{"formula": "coesite (SiO2)", "sg": "C2/c", "case": "P substituting for O (site 3 of 5), 1 in 16", "xc": "PBE0@PBE", "remark": "doubtful", "calculated max. energy gap near EF [eV]": 3.021, "measured": "undoped SiO2 (amorphous, fused silica): band gap = 9.0 eV (298 K)"}